Simulation summary

Cs4VPo4 in P42/nmc, tetragonal / r2SCAN+rVV10 / magnetization M 0.00 μB/atom
stannite-type Cu2CoGeSe4 / DFT (r2SCAN) / electron density-of-states effective mass 3.9 m0 / effective density of states for electrons at T = 300 K 2e+20 per cm³ / E(next same-spin CB) − E(lowest CB) 0.20 eV / hole effective mass 1.0 m0 / hole density-of-states effective mass 3.1 m0 / effective density of states for holes at T = 300 K 1.4e+20 per cm³